{"formula": "Ca-substituted polar orthorhombic HfO2 with Ca on 6.25% of cation sites and 3.12% of the O sites vacant to compensate it", "case": "(111) film, in-plane biaxial strain -2%, a single quasi-random Hf30Ca2O62 configuration, best (lowest) unconstrained path found for reversing P in 32 f.u.", "xc": "r²SCAN", "remark": "not checked against measurements", "polarization switching barrier [meV per formula unit]": 25.8}
{"formula": "adsorbed OH on Rh(211) (cyclopentadienyl precoverage 1.7 nm⁻²)", "case": "A = 1.78 nm²", "xc": "rev-vdW-DF2", "remark": "the search may have missed a lower arrangement of the layer", "q_Bader(ads) [e]": -0.45, "adsorbate-induced work function change [eV]": 0.03, "highest-frequency harmonic mode of the adsorbate [cm⁻¹]": 3600}
{"formula": "amorphous HfO2 sandwiched between TiN(111) electrodes with 5.2 additional O atoms/nm²", "case": "model's only O atom bonded to three Hf and three Ti in the amorphous HfO2 in a stack", "xc": "PBEsol on r2SCAN geometries", "remark": "atoms' shifts narrowly missed their lab check; one small model of the interface; the stack has a lower, rebuilt form; the shift's zero is unsure by a few tenths of an eV", "initial-state O 1s binding-energy shift (relative to the mean line 3 to 5.5 Å from the metal in the amorphous HfO2) [eV]": 0.62}
{"formula": "pre-reaction complex of the gas-phase protolysis Zr(NH2)2Cl2 + NH3 → Zr(NH2)3Cl + HCl", "case": "singlet spin state", "xc": "ωB97M-V//ωB97X-D3(BJ)", "remark": "not checked against measurements", "relative enthalpy at 298 K (vs. separated reactants) [kJ/mol]": -79.4}
{"formula": "Pr-substituted polar orthorhombic HfO2 with Pr on 6.25% of cation sites and 1.56% of the O sites vacant to compensate it", "case": "stress-free, one SQS (Hf30Pr2O63), homogeneous switching, polar layers become spacers and spacers become polar", "xc": "GGA-PBEsol", "remark": "the same calculation in r2SCAN+rVV10 missed its lab check; another path to the same state is lower; real films switch at far lower fields", "theoretical intrinsic coercivity from the steepest slope of the polarization-reversal path, forward [MV/cm]": 14.9, "homogeneous-switching coercive field from the path's steepest slope, backward [MV/cm]": 11.6}
{"formula": "vacant O site near the amorphous Al2O3/monolayer WSe2 interface", "case": "interface 2, depth 4.9 Å into a-Al2O3, 3 aluminum neighbors", "xc": "HSE06+D3(BJ)", "remark": "one site in one model; this method missed its lab check", "isotropic HFCC (27Al) of the atom with the largest spin population, charge state +1 [MHz]": 608.5}
{"formula": "a bilayer of ZrSSe (S-Zr-Se from the bottom) on PtSe2 in AbC BaC stacking", "case": "sites lettered from the bottom, anions in capitals, strained to a common lattice", "xc": "HSE06-D3(BJ) on r2SCAN+rVV10 geometries", "remark": "not checked against measurements; sensitive to the layer spacing, which this method didn't relax", "ΔE vs. AbC AcB stacking [meV per unit cell]": -15.59}
{"formula": "fluorinated (-111) facet of m-HfO2 (θ_F = 18.3 nm⁻²)", "case": "surface Hf atom (bonded to 4 F and 4 O; 2.2 Å below the adsorbate-free surface's top heavy atom) beside intact adsorbed AsH3, coverage 0.76 × 10¹⁴ cm⁻²", "xc": "HSE06 ΔSCF on r2SCAN+rVV10 geometries", "remark": "its lab check passed, but had no case like this; the surface is metastable, as it has a lower form; its calibration, in a metal, may not carry over; a bond of the surface opens; less sure for a transition metal in a compound", "E_B(Hf 4f7/2) (adsorbate-free surface E_vac = 0, calibrated to one experimental line) [eV]": 24.92}
{"formula": "GaSb (space group F-43m) doped with Si to 1.1×10²¹ cm⁻³ (6.25% substitution of Ga)", "case": "regular array of uncharged dopant atoms, r2SCAN+rVV10-optimized cell of the undoped host, spin-orbit effects omitted", "xc": "r²SCAN", "remark": "not checked against measurements", "number of conduction electrons per impurity atom": 1}
{"formula": "interstitial O near the interface of monoclinic HfO2(001) on amorphous SiO2", "case": "5.5 Å into the amorphous SiO2 from interface 1, bonded to 1 O at charge +2, bonded to 2 Si at charge -2", "xc": "r²SCAN", "remark": "one site in one model; a metastable level in HSE06; includes a wider rearrangement of the stack; the defect moves or rebonds away from this site; its depth differs with its charge; the same calculation in HSE06 missed its lab check", "Fermi level above the monoclinic HfO2 VBM at which charge states +2 and +1 have equal formation energy [eV]": 1.60, "Fermi level above the monoclinic HfO2 VBM at which charge states 0 and -1 have equal formation energy [eV]": 2.34}
{"formula": "IrCp(CO)2 adsorbed on Ir(100)", "xc": "optB88-vdW//rev-vdW-DF2", "remark": "the same calculation in rev-vdW-DF2 missed its lab check on binding energies; an adsorbate's ring lies on the surface, and has nearly left its metal", "harmonic-oscillator adsorption free energy at 10 Pa, 200 °C [eV]": -3.07, "harmonic-oscillator adsorption free energy at 10 Pa, 300 °C [eV]": -2.76, "harmonic-oscillator adsorption free energy at 10 Pa, 400 °C [eV]": -2.46}
{"formula": "amorphous In-Zn oxide (In:Zn = 5:1)", "case": "In atom (bonded to 5 O; 3.40 Å from the defect) at an O vacancy holding two H (charge 0; as two H on metals; the missing O was bonded to 2 In and 1 Zn; nearest metals Zn at 1.9 Å, In at 2.2 Å, In at 2.4 Å, Zn at 3.2 Å and In at 3.4 Å)", "xc": "r²SCAN", "remark": "such values missed their lab check, which had only other elements; a learned potential made the glass; the structure isn't a minimum in HSE06", "C_Q (e²qQ/h) of ¹¹⁵In [MHz]": -240, "EFG asymmetry parameter η": 0.55}
{"formula": "ZnTe", "sg": "F-43m", "case": "Al on Zn's site next to Al on Zn's site, in its lowest form at each charge", "xc": "r²SCAN", "remark": "not checked against measurements", "P_min (q = 0), lowest principal value of the elastic dipole tensor P_ij (P > 0 for expansion) [eV]": -0.2, "median of the three elastic dipole tensor eigenvalues for the defect with charge 0 (positive when the crystal tends to expand) [eV]": 2.9, "P_1 in the 0 charge state (elastic dipole principal values ordered P_1 ≥ P_2 ≥ P_3, positive for dilatation of the crystal) [eV]": 5.3}
{"formula": "Si self-diffusion along the Σ3 (111)[1-10] symmetric tilt grain boundary in diamond-cubic Si", "case": "q = 0", "xc": "DD-PBE0", "remark": "not checked against measurements; a filled level lies in the conduction band, so the defect's own charge may not be the cell's; its electronic state is unsure", "activation energy for diffusion along [1-10] (including any defect formation energy) [eV]": 3.81, "activation energy for diffusion along [11-2] (including any defect formation energy) [eV]": 3.81}
{"formula": "tungsten disilicide (WSi2)", "sg": "No. 139", "case": "vacancy-mediated K diffusion, substitutional on the Si site, paired with a Si vacancy, chemical potentials limited by the elemental phases or spontaneous vacancy formation, competing compounds neglected", "xc": "RPBE on r2SCAN geometries", "remark": "the same calculation in r2SCAN missed its lab check; may not be converged with the cell's size; diffusion in real samples may be far faster", "E_a for diffusion, equilibrium c_v, W-rich [eV]": 1.65, "E_a for diffusion, equilibrium c_v, Si-rich [eV]": 2.11}
{"formula": "In2O3 in the amorphous state", "case": "In atom (with a share of the trapped electrons; neighbours O at 2.07, 2.12, 2.17 and 2.50 Å; nearest metal In at 2.89 Å; 1.9 Å from the defect) at an O vacancy with one H 3.3 Å away (charge -1; as H on metal; the missing O was bonded to 3 In; the metals nearest to the vacant site are In at 1.4 Å, In at 1.9 Å, In at 2.3 Å, In at 3.1 Å and In at 3.8 Å)", "xc": "r²SCAN", "remark": "not checked against measurements; a learned potential made the glass; metals trap two of the electrons, and in HSE06 such forms are almost never as stable as charge +1; without the cell's charged background, about 0.2 eV higher per unit of positive charge; with the core hole its sign may differ", "ΔE_B(In 1s, initial state) with respect to the pristine-film In average [eV]": 0.17, "In 1s binding energy shift in the initial-state approximation, relative to the same atom without the defect [eV]": 0.40}
{"formula": "titanium monosilicide (TiSi)", "sg": "No. 62", "case": "I interstitial defect, alternative low-energy site, I kicks out a host Si atom and occupies its site, coordinated by 7 Ti and 3 Si, 0.24 Å from the nearest ideal Si position, with host Si displaced off-lattice", "xc": "r²SCAN", "minimum I-Ti distance [Å]": 2.56, "minimum I-Si distance [Å]": 2.76}
{"formula": "corundum (aluminum oxide)", "case": "pair made of La substituting for Al and Si substituting for Al, charge 0, spin 1/2, about C1 symmetry, nucleus: O with 3 Al at 1.81 to 2.01 Å, 2.35 Å from the atom with the most spin", "xc": "HSE", "remark": "this charge is never the stable one", "¹⁷O A_iso [MHz]": -103, "¹⁷O dipolar hyperfine coupling T (A∥ = a_iso + 2T) [MHz]": -12.6, "e²qQ/h for ¹⁷O [MHz]": 2.12, "EFG asymmetry parameter η": 0.63, "Voronoi spin population of the atom [electrons]": 0.094, "PAW-sphere s spin population of the atom [electrons]": 0.011}
{"formula": "2H-MoS2 (P63/mmc) containing 2.3×10²¹ cm⁻³ substitutional O_S defects (6.25% of S sites)", "case": "non-SOC calculation, bulk layered phase, ordered array of charge-neutral dopants, undoped lattice constants from r2SCAN+rVV10", "xc": "TASK on r2SCAN+rVV10 geometries", "remark": "not checked against measurements", "impurity scattering potential for electrons (rms matrix element times cell volume) at q = 1.14 Å⁻¹ and 0.02 eV from the conduction band edge [eV Å³]": 15}
{"formula": "TiF4 on Si-terminated C54 TiSi2(111) with preadsorbed CH3 (8.8 nm⁻²)", "case": "A = 1.36 nm²", "xc": "optB88-vdW//rev-vdW-DF2", "remark": "the same calculation in rev-vdW-DF2 missed its lab check on clean surfaces; the surface itself rearranges; may include a further rebuilding of the surface", "energy of adsorption (negative = exothermic) [eV]": -0.40, "change in adsorbate binding energy from the clean surface (positive = weakened, negative = strengthened) [eV]": -0.09}
{"formula": "Ga-doped cubic ZnS (F-43m) with 6.25% of the Zn sites substituted (1.6×10²¹ cm⁻³)", "case": "non-SOC calculation, ordered array of neutral impurities, host at its undoped r2SCAN lattice constants", "xc": "TASK on r2SCAN geometries", "remark": "not checked against measurements", "folding-corrected conduction band slope dE/dk relative to the undoped band's, at the energy one electron per dopant would fill up to": 0.93, "Bloch character of the unfolded conduction band at the filling level for one electron per dopant atom [%]": 79, "gallium admixture in the conduction band at the level reached if each dopant gave one electron [%]": 2.1, "CB weight on replaced host atom (undoped, at E_F for n = N_dopant) [%]": 3.0}
{"formula": "monoclinic zirconium dioxide", "sg": "No. 14", "case": "N interstitial defect, total magnetization (μB): 1 for q = +4, 0 for q = +3, metastable minimum for q = +3", "xc": "HSE", "remark": "one charge is never the lowest (negative U); from an extrapolated curve; such values missed their lab check", "lattice relaxation energy in charge state +4, starting from the relaxed structure of charge state +3 [eV]": 1.64, "Huang-Rhys parameter for charge state +4, from the relaxed geometry of charge state +3": 32}
{"formula": "ordered Mg0.5Zn0.5Se", "sg": "No. 115", "case": "Cr substituting for Mg, chemically ordered alloy", "xc": "r2SCAN+rVV10", "nearest-neighbour Cr–Se distance, charge state +2 [Å]": 2.37, "off-center distance of the Cr dopant, charge state +2 [Å]": 0.01, "nearest-neighbour Cr–Se distance, charge state +1 [Å]": 2.45, "off-center distance of the Cr dopant, charge state +1 [Å]": 0.04, "nearest-neighbour Cr–Se distance, charge state 0 [Å]": 2.52, "off-center distance of the Cr dopant, charge state 0 [Å]": 0.02}
{"formula": "Ga-P bond breaking by HF(aq) in GaP modeled as a Ga(OH)2(H2O)-PH2 cluster", "case": "4 extra explicit H2O, [etchant] = 1 M, incoming ligand coordinates to the metal first", "xc": "LC-ωPBE-D3(BJ)/SMD//B3LYP-D4", "remark": "this method missed its lab check; includes the metal's uptake of water; the metal may hold too few waters", "Gibbs energy of the first intermediate relative to the separated reactants, with the bond whole and no new group other than water on the metal, 25 °C [kJ/mol]": -1.3}
{"formula": "first transition state in the aqueous cleavage of the Ge-Ge bond of GeH(OH)2-GeH3 (a cluster model of germanium) by HF with H3O⁺", "case": "3 further explicit waters, etchant at 1 mol/L, its parts already together, associative path; at this point: Ge-F forms and 2 H transfers", "xc": "B3LYP-D4/C-PCM", "d(Ge–Ge) for the bond to the leaving group [Å]": 2.431, "magnitude of the imaginary frequency ν‡ [cm⁻¹]": 429, "Ge···F distance for the bond being formed [Å]": 2.216, "entering group–reaction centre–leaving group angle [degrees]": 82}
{"formula": "an O vacancy with added S near the interface of amorphous SiO2 on amorphous InGaZnO4", "case": "0.3 Å into the amorphous SiO2 from interface 1", "xc": "HSE", "remark": "one site in one model", "net spin magnetic moment in charge state +1 [Bohr magnetons]": 1, "shortest bond length of the S atom, to Si, charge state +1 [Å]": 2.181, "intrinsic atomic orbital charge, S atom, q = +1 [e]": -0.27, "largest atomic Hirshfeld spin population, on S, charge state +1 [Bohr magnetons]": 0.41}
{"formula": "gallium arsenide (GaAs)", "case": "pair made of an As vacancy and a H interstitial defect, spin-polarized, total moment 1 μB at charge state +1 and 0 μB at charge state 0", "xc": "HISS", "remark": "one charge is never the lowest (negative U); one vibration describes it poorly; such values missed their lab check", "1D effective phonon energy ħΩ, charge +1, +1/0 CCD [meV]": 10, "Huang-Rhys parameter for charge state 0, from the relaxed geometry of charge state +1": 52, "1D effective phonon energy ħΩ, charge 0, +1/0 CCD [meV]": 15, "emission linewidth at 0 K for electron capture by the +1 charge state [eV]": 0.11}
{"formula": "amorphous In-Ga-Zn-O (In:Ga:Zn = 3:2:1)", "case": "In atom (bonded to 5 O; to 6 O without the defect; 2.97 Å from the defect) at an O vacancy with two H 2.1 and 4.1 Å away (charge +2; as one H on metal and a hydroxyl; the missing O was bonded to 1 In and 2 Ga; the metals nearest to the vacant site are Ga at 2.4 Å, In at 2.5 Å, Ga at 2.6 Å, In at 3.2 Å and In at 3.3 Å)", "xc": "r²SCAN", "remark": "not checked against measurements; a learned potential made the glass; without the cell's charged background, about 0.2 eV higher per unit of positive charge; with the core hole its sign may differ", "ΔE_B(In 1s, initial state) with respect to the pristine-film In average [eV]": 0.66, "In 1s binding energy shift in the initial-state approximation, relative to the same atom without the defect [eV]": 0.48}
{"formula": "gas-phase dissociative electron attachment e⁻ + YCp2(SiH3) → YCp2 + SiH3⁻", "xc": "r2SCAN-D4//ωB97X-D3(BJ)", "remark": "not checked against measurements", "thermodynamic threshold (T = 0 K) [eV]": 1.37}
{"formula": "wz-AlN:Y (16.7 at.% of cations) with Y in unbroken [0001] columns", "case": "σ = 0, Al40Y8N48 cell, lowest unconstrained +P → −P path found for 48 f.u.", "xc": "r2SCAN+rVV10", "average volume per cation in the transition-state structure [Å3]": 23.13, "transition-state c/a ratio": 1.572, "theoretical bandgap energy (at the transition state) [eV]": 3.19}
{"formula": "Hf migration along the Ti-terminated Rh(111)/TiN(111) coincidence interface", "case": "coincidence-site match of 16:13 surface cells, θ = 13.9°, TiN strain -0.4%, -0.4%", "xc": "r²SCAN", "remark": "this method missed its lab check; an idealized interface; metastable, as the host can rebuild around the defect", "Hf–V pair migration energy along [-101] (Rh sites) [eV]": 1.92, "Hf–V pair migration energy along [1-21] (Rh sites) [eV]": 1.92}
{"formula": "the aqueous conversion of [Ce(CO3)(H2O)7]⁺ (capped square antiprismatic, doublet, ligand bound by 2 O) to [Ce(CO3)(H2O)6]⁺ (dodecahedral, doublet, ligand bound by 2 O)", "case": "balanced by liquid water; ligand, in any protonation state: carbonate", "xc": "r2SCAN-D4/SMD//B3LYP-D4 with no outer waters", "remark": "not checked against measurements; Ce's f orbital was held fixed, which can move it by several kJ/mol", "ΔG⦵ at 25 °C [kJ/mol]": 1.9}